| crystal | symmetry | system | method | remark | result |
|---|---|---|---|---|---|
| RuSi | Pm-3m | Cl trapped at a vacancy of Si, Cl next to 8 Ru and 6 Si | r²SCAN | not checked against measurements; the small cell strains the interstitial, raising its energy | binding energy Eb between the vacancy and the Cl interstitial (zero-point vibrations omitted, positive if binding is favourable) 4.91 eV; interstitial Cl–vacancy binding energy including zero-point energy (positive = attractive) 4.93 eV |
| Ru2Al3 | I4/mmm | one Cl atom captured by the Al monovacancy, minimum-energy Al position, Cl coordination: 4 Ru + 5 Al | PBEsol on rescaled r²SCAN geometries | not checked against measurements | binding energy Eb between the vacancy and the Cl interstitial (zero-point vibrations omitted, positive if binding is favourable) 4.70 eV; Eb(Cl–vacancy) for interstitial Cl (positive = bound, incl. r²SCAN ZPE) 4.72 eV |